First-principles data

Calculations on an isolated slab with 8 metal-atom layers built from bulk ferroelectric Pca21 Hf0.5Zr0.5O2 in the (101) orientation (P along c, Hf and Zr ordered on alternate planes, F substituted for 1 O per 37 Å² on each face, 2 F per O removed) with r²SCAN+rVV10 (remark: not checked against measurements; it may have no barrier to the lower form; only metastable; the k-mesh can miss a band edge) yield an ionization potential (IP) on the positive-polarization side of 6.72 eV, an ionization potential of the negatively polarized surface of 8.57 eV, an electron affinity χ of the positively poled surface of 3.43 eV, an electron affinity (EA) on the face with negative polarisation charge of 5.29 eV and a calculated band gap (counting any surface states) of 3.3 eV.
Calculations on a Cl atom (in Cl4Ta; bonded to Ta; accepting an H bond from O; one of 4 alike) of the adsorbed product of the step O-H* + TaCl5 → O-TaCl4* + HCl on hydroxylated α-Al2O3(0001), with 15.3 bridging OH per nm² (coverage 0.73 per nm²) with r²SCAN+rVV10 (remark: the product may have lower forms) yield a Cl–Ta bond length of 2.40 Å, a d(H···A) of the H-bond accepted from O of 2.45 Å and a vertical distance above the highest heavy atom of the adsorbate-free surface of 2.7 Å.
Calculations on the reaction MoF5* + H2 → MoHF4* + HF on amorphous Si3N4 (4.3 NH2 and 4.3 NH per nm²) with MoF6 chemisorbed at a surface N-H site as N-MoF5* after loss of HF (1.16 nm² surface unit cell) with r²SCAN+rVV10 (remark: not checked against measurements; its edge-sharing tetrahedra may be unusually reactive; one patch of a glass that a learned potential made; the precursor's own reaction is doubtful; the slab has a lower form) yield an energy change of reaction from isolated reactants to adsorbed products of 0.80 eV, a ΔE_rxn (separated reactants → separated products) of 1.52 eV, a reaction energy from the separated reactants to the separated products, with the surface annealed of 1.02 eV and a ΔE_des (gaseous product) of 0.72 eV.
Calculations on tetragonal (P42/nmc) ZrO2 with Ce on 6.25% of the cation sites (clamped to the polar phase's (111) plane at +2% biaxial strain, in its own lowest orientation, one quasi-random Zr30Ce2O64 cell) with LDA (remark: not checked against measurements; the tetragonal cell is distorted, and is tetragonal only on average) yield a calculated band gap (counting any defect levels) of 2.4 eV.
With r²SCAN ΔSCF on r²SCAN+rVV10 geometries, we obtain for a surface Co atom (bonded to 7 Si, and to Al of the adsorbate; 0.6 Å below the adsorbate-free surface's top heavy atom; one of 2 alike) beside reacted AlHMe2 (split into CH3Al (on Co and Si), H (on Co and Si) and CH3 (on Si)) on bare CoSi2(111), ending in a Si-Co-Si trilayer (coverage 0.91 per nm²) (remark: its lab check passed, but had no case like this; other products may be lower) a Co 2p3/2 core-level shift with respect to the substrate line of -0.27 eV, a Co 2p3/2 BE shift from the substrate line (initial-state part only) of -0.15 eV and a final-state contribution to the Co 2p3/2 core-level shift relative to the substrate peak of -0.12 eV.
With r2SCAN, we obtain for a freestanding 0.7 nm (110) film of columbium [Im-3m] (3 monolayers) (remark: this method missed its lab check on elements' work functions) a work function of 4.63 eV.
With HSE06 ΔSCF on r²SCAN+rVV10 geometries, we obtain for an O atom (bonded to H and C; donating an H bond to O) of intact adsorbed acetylacetone (enol) on amorphous HfO2 surface at a coverage of 6.7 OH per nm² (θ = 0.84 nm⁻²) (remark: its lab check passed, but had no case like this; one small patch, and a learned potential made the glass) an O 1s core-level binding energy (CLBE, from the surface's pre-adsorption vacuum level, aligned to one measured peak) of 538.58 eV and an O 1s core-level shift with respect to the substrate line of 4.23 eV.
With harmonic transition-state theory on r²SCAN+rVV10//rev-vdW-DF2, we obtain for the reaction ScI3* + AlI2* → AlI3* + ScI2* on Al/Sc-terminated Al3Sc(111) (remark: the same calculation in rev-vdW-DF2 missed its lab check on barriers; the barrier may be too low, as DFT didn't follow the whole path) a common logarithm of the rate constant of the back reaction in s⁻¹ per site, at 300 °C and unit coverages of 13.1.
With HSE06 (relaxed in HSE06), we obtain for one added water molecule (whole or as two hydroxyls) in amorphous In-Ga-Zn oxide (In:Ga:Zn = 4:2:3) (mean over sites beside voids, Fermi level at the conduction band minimum, against water vapour) (remark: a learned potential made the glass; not checked against measurements, and a related check on crystals missed; without dispersion) a formation energy (charge 0, as two hydroxyls) of -0.87 eV and a formation energy (charge 0, as a whole molecule) of -0.30 eV.
Calculations on gallium-doped wurtzite AlN (83.3% of cation sites) (stress-free, single Ga40Al8N48 special quasirandom structure, collective polarization reversal through the hexagonal-BN-like intermediate) with r²SCAN+rVV10 yield a switched charge density along c divided by two (Ps) of 134.8 μC cm⁻², an average relative displacement of anions and cations on polarization reversal of 1.264 Å and an effective charge of an anion over its travel of -2.97 e.
Calculations on AlI4/Al3Ta(110) (Al-terminated) with r²SCAN+rVV10//rev-vdW-DF2 (remark: the same calculation in rev-vdW-DF2 missed its lab check; a bond is so stretched that an adsorbate may be little more than its pieces; some starts fell apart, so it may be short-lived) yield a formation energy relative to Al(s), HI(g) and H2(g) of -6.58 eV.
With scalar-relativistic MP2, we obtain for an isolated Te⁰–Re⁰ atom pair (vs. Ecm, classical scattering on the repulsive part of V(r), lowest state found) (remark: not checked against measurements) a momentum-transport cross section for collisions at 100 eV of 5.70 Å².
Calculations on technetium at a substitutional site (Tc_Si) in elemental silicon (most stable geometry for each charge state) with HSE06 yield a change in defect formation energy at -1.5% volumetric strain under hydrostatic deformation, charge state +1, Fermi level at the VBM of 28 meV and a change in defect formation energy at +1.5% volumetric strain under hydrostatic deformation, charge state +1, Fermi level at the VBM of -28 meV.
Calculations on the reaction [C4H9S]* + MoO2Cl2 → Cl* + [C4H9S]MoO2Cl at a full inhibitor layer of butanethiol (bound by BuSH + OH* → C4H9S* + H2O; 4.1 per nm²) on a-MoO3 with 4.1 OH/nm² (Mo native oxide model) (1.46 nm² surface unit cell) with HSE06-D3(BJ)//r²SCAN+rVV10 (remark: not checked against measurements; one patch of a glass that a learned potential made) yield a ΔE_rxn (separated reactants → separated products) of 1.87 eV.
With optB86b-vdW, we obtain for a parallel bilayer of ZrS2 on H-MoTe2 sliding from AbA BcA to AbA CaB stacking (site letters run upward, cations lowercase and anions uppercase, layers constrained to equal in-plane lattice constants) (remark: not checked against measurements) a lattice constant of 3.581 Å.
With r2SCAN, we obtain for an O atom (bonded to 4 Zn; 2.90 Å from the defect) at interstitial H (charge -1; as H on metal; nearest metals Zn at 1.7 Å, In at 1.9 Å, Zn at 2.4 Å, In at 3.1 Å and Ga at 3.5 Å) in a-InGaZnO4 (remark: not checked against measurements; a learned potential made the glass; usually not the lowest form at this charge; without the cell's charged background, about 0.2 eV higher per unit of positive charge; with the core hole its sign may differ) an initial-state O 1s core-level shift (CLS) from the mean O binding energy in the defect-free film of -0.09 eV and an initial-state O 1s core-level binding energy shift relative to the same atom in the defect-free structure of -0.19 eV.
Calculations on the initial uptake of tricarbonyl(trimethylenemethane)ruthenium after the inhibitor trimethoxy(propyl)silane (100 Pa; a layer with a one-molecule gap in each cell wherever it stays) on bare Pt(111) versus amorphous SiO2 with 4.1 OH per nm² (precursor at 10 Pa) with transition-state theory on rev-vdW-DF2//r²SCAN+rVV10 (no better than guessing on published processes) (remark: this method missed its lab check on sticking probabilities; first steps on ideal surfaces, not a film's selectivity; one patch of a glass that a learned potential made; the reference surface relaxed to a lower form; the slab has a lower form; this approach missed its lab check on selectivity; uptake on Pt(111) is rough) yield a log10 of the uptake rate ratio of Pt(111) to SiO2 at 150 °C of 8.7.
Calculations on interstitial F in α-quartz SiO2 [P3221] (charge +1) with r2SCAN (remark: such values missed their lab check; metastable, as the same atoms form a lower defect; a lower, rearranged state exists; the frozen core may make Si's shifts 10 to 20% too large) yield an initial-state EB(defective) − EB(pristine) for Si 2p, averaged over 2 atoms 2.6 Å from the defect center of 1.89 eV, an initial-state Si 2p core-level shift ΔEB with respect to the perfect crystal for the atom at 2.7 Å from the defect centre of 0.77 eV, an initial-state Si 2p core-level shift ΔEB with respect to the perfect crystal for the atom at 3.0 Å from the defect centre of 0.72 eV and an initial-state Si 2p core-level shift ΔEB with respect to the perfect crystal for the atom at 3.4 Å from the defect centre of 0.90 eV.
With rev-vdW-DF2//r²SCAN+rVV10, we obtain for the reaction Si-H* + GaMe3 → Si-GaMe2* + CH4 (ligand exchange on a hydrogen-ended surface) on Si0.5Ge0.5(100)-(2×1) slab whose dimer atoms each carry one H (surface cell area 1.22 nm²) (remark: not checked against measurements; one random arrangement of the alloy) an Ea (relative to the adsorbed state) of 1.02 eV, an ETS relative to separated reactants of 0.59 eV, a reverse activation energy from the adsorbed products of 1.68 eV and an effective energy barrier including the desorption step (largest climb from any state to any later state) of 1.02 eV.
Calculations on the reaction GaCl3(g) + H* → GaCl2* + HCl(g) (exchange with a surface group; the two bonds swap partners) at a surface Ge atom on H-terminated Ge(001)-(2×1) (surface cell area 2.56 nm²) with RPBE//r²SCAN+rVV10 (remark: not checked against measurements; a lower path may exist) yield an Ea (relative to the adsorbed state) of 1.01 eV, an ETS relative to separated reactants of 1.13 eV, a reverse activation energy from the adsorbed products of 0.75 eV and an effective energy barrier including the desorption step (largest climb from any state to any later state) of 1.13 eV.
With HISS, we obtain for interstitial H in amorphous Ga-Zn oxide (Ga:Zn = 2:1) (remark: a learned potential made the glass; not checked against measurements; some of its traps are shallow in r2SCAN, and may ionise in a larger cell) a std. dev. across sites of the relative energy of OH with two neighboring trapped electrons vs. the hydride (charge -1) of 0.47 eV.
Calculations on gaseous SiI(NMe2)⁻ (doublet, anion of: (dimethylamido)iodosilicon) with ωB97X-D3(BJ) yield a distance between the silicon and iodine atoms of 2.734 Å, a distance between the silicon and nitrogen atoms of 1.775 Å and an I-Si-N bond angle of 97 °.
Calculations on an O atom (bonded to 2 In and 2 Zn; to 1 In and 2 Zn without the defect; 3.06 Å from the defect) at an O vacancy holding one H (charge +1; as H on metal; the missing O was bonded to 2 In and 2 Zn; nearest metals In at 1.9 Å, Zn at 2.5 Å, In at 2.6 Å, Zn at 3.0 Å and Zn at 3.4 Å) in amorphous In-Ga-Zn oxide (In:Ga:Zn = 1:1:2) with HSE06 on r²SCAN geometries (remark: such values missed their lab check; a learned potential made the glass) yield a ¹⁷O C_Q of 5.09 MHz.
Calculations on the β-Sn (314) twin boundary with RPBE (remark: not checked against measurements; a lower structure may exist; may depend on the cell's size) yield a work of separation of 0.43 J/m2.
With r2SCAN, we obtain for PdLi2 [P6/mmm] (remark: not checked against measurements; the lattice has imaginary phonons at 295 K in one or more functionals) a specific Sharvin conductance, (0001) plane of 0.829 ×10¹⁵ S/m², a specific Sharvin conductance, (10-10) plane of 0.414 ×10¹⁵ S/m², a specific Sharvin conductance, (11-20) plane of 0.400 ×10¹⁵ S/m², a specific Sharvin conductance, (10-11) plane of 0.715 ×10¹⁵ S/m² and an orientation-averaged ballistic conductance per unit area of 0.588 ×10¹⁵ S/m².
Calculations on Pt transport along the Σ9 (221) symmetric [1-10]-tilt grain boundary in face-centered cubic Cu with r2SCAN (remark: this method missed its lab check) yield a substitutional Pt energy relative to the most stable Pt site there of 0.00 eV, an energy difference between the substitutional Pt–vacancy pair on Cu sites and the most stable state of Pt there of 0.47 eV and a Pt interstitial(cy) energy relative to the Pt ground-state configuration there of 0.95 eV.
Calculations on dissociation of adsorbed B2 into 2 B adatoms on the Al-terminated RuAl(100) surface with harmonic transition-state theory on r²SCAN+rVV10//rev-vdW-DF2 (remark: the same calculation in rev-vdW-DF2 missed its lab check on barriers; the saddle has no imaginary mode on a rigid slab) yield a 200 °C forward rate constant, log10(k/s⁻¹) of -4.8, a 300 °C forward rate constant, log10(k/s⁻¹) of -1.6 and a 400 °C forward rate constant, log10(k/s⁻¹) of 0.7.
With harmonic transition-state theory on r²SCAN+rVV10//rev-vdW-DF2, we obtain for the Si3H8* → SiH3SiHSiH3* + H* step on the Si-terminated RhSi(011) slab (MnP prototype, axes b < a < c) (remark: the same calculation in rev-vdW-DF2 missed its lab check on barriers; an adsorbate has partly split; it probably has a faster way to split) a common logarithm of the rate constant of the back reaction in s⁻¹ per site, at 300 °C and unit coverages of -4.1.
With harmonic transition-state theory on optB88-vdW//rev-vdW-DF2, we obtain for bond scission in Mo(NH)(CO)4* to give Mo(CO)4* and NH* on a β-Mo2N(001) slab terminated by Mo and N atoms (remark: the same calculation in rev-vdW-DF2 missed its lab check on barriers) a 200 °C forward rate constant, log10(k/s⁻¹) of 7.3, a 300 °C forward rate constant, log10(k/s⁻¹) of 8.3 and a 400 °C forward rate constant, log10(k/s⁻¹) of 9.1.
With scalar-relativistic PBE0, we obtain for an isolated O⁰–Mn⁰ atom pair (head-on impact, CM-frame energies, lowest electronic state obtained) (remark: not checked against measurements) a distance of closest approach at 1000 eV of 0.3721 Å and a distance of closest approach at 3000 eV of 0.2309 Å.
Calculations on TlTe [I4/mcm] (r2SCAN structure) with r²SCAN + Boltzmann transport with a constant mean free path (remark: this method missed its lab check; without dispersion, so weakly bound layers or chains may lie too far apart; so anisotropic that a polycrystal's value can lie far from the mean) yield an apparent carrier conc. n_Hall at 295 K (from magnitude of avg. RH) of 0.273 ×10²² cm⁻³ and a μH(295 K) per nm of mean free path of 4.17 cm² V⁻¹ s⁻¹.
Calculations on a Zn atom (bonded to 4 O at 1.89 to 2.09 Å) in amorphous InGaZnO_x (In/Ga/Zn molar ratio 1/3/2) (quenched sample no. 4, free of defects) with r²SCAN with semicore states (remark: such values missed their lab check; a learned potential made the glass) yield a ⁶⁷Zn NMR quadrupolar coupling parameter C_Q of 23.7 MHz.